First-principles data

Q: What does DFT (LDA) give for the (110) facet of WTaSi4 (space group P4/mmm) (11.4 Å thick)?
A: The mean density of states in a window of roughly ±0.2 eV centred on E_F is 0.570 states/eV per atom.